According to r2SCAN, Ta4W3Mn (P4/mmm) has a DOS at the Fermi level (SOC included) of 0.49 per eV per atom and an E_coh (SOC) of 7.09 eV atom⁻¹.
According to r2SCAN, SnY2LaN (P4/mmm, no. 123) has a DOS at the Fermi level (SOC included) of 0.65 per eV per atom.
According to r2SCAN, SnCdPt (R-3m, no. 166) has a DOS at the Fermi level (SOC included) of 0.38 per eV per atom.
At the r2SCAN level, Mg3Ni4Sn2 (P-3m1) shows a DOS at the Fermi level (SOC included) of 0.42 per eV per atom.
At the r2SCAN level, Pt14FeV (P4/mmm, no. 123) shows a DOS at the Fermi level (SOC included) of 1.12 per eV per atom and an E_coh (SOC) of 5.29 eV atom⁻¹.
At the r2SCAN level, SnMg15 (P-6m2, no. 187) shows a DOS at the Fermi level (SOC included) of 0.40 per eV per atom.
According to r2SCAN, U4CeCN4 (R-3m, no. 166) has a DOS at the Fermi level (SOC included) of 1.06 per eV per atom.
At the r2SCAN+rVV10 level, Y6ZnTe3S2 (C2/m) shows a DOS at the Fermi level (SOC included) of 0.36 per eV per atom.
According to r2SCAN, PtMnTi2 (Fm-3m, no. 225) has a DOS at the Fermi level (SOC included) of 0.95 per eV per atom and an E_coh (SOC) of 4.96 eV atom⁻¹.
At the r2SCAN level, IrRh6Ni (P4/mmm, no. 123) shows a DOS at the Fermi level (SOC included) of 1.08 per eV per atom and an E_coh (SOC) of 5.31 eV atom⁻¹.
At the r2SCAN level, Al16Ir7Sc6 (Fm-3m, no. 225) shows a DOS at the Fermi level (SOC included) of 0.39 per eV per atom and an E_coh (SOC) of 5.30 eV atom⁻¹.
At the r2SCAN level, UAc2CeN4 (P2/m, no. 10) shows a DOS at the Fermi level (SOC included) of 0.48 per eV per atom.
At the r2SCAN level, Pt2La5As (I4/mcm, no. 140) shows a DOS at the Fermi level (SOC included) of 0.66 per eV per atom.
At the r2SCAN level, SnZn12Mg16 (Cm, no. 8) shows a DOS at the Fermi level (SOC included) of 0.32 per eV per atom.
According to r2SCAN+rVV10, EuLaTe4 (P4mm, no. 99) has a DOS at the Fermi level (SOC included) of 0.77 per eV per atom.
According to r2SCAN+rVV10, RbAgHgCl5 (C2/c) has a DOS at the Fermi level (SOC included) of 0.07 per eV per atom.